Computed values

cubic LaAlO3 (Pm-3m), +1.5% biaxial strain in the (001) plane; HSE06@PBE; computed band-gap energy 4.88 eV [lab value: unstrained LaAlO3 (perovskite): band gap 5.6 eV (d-state bandgap)]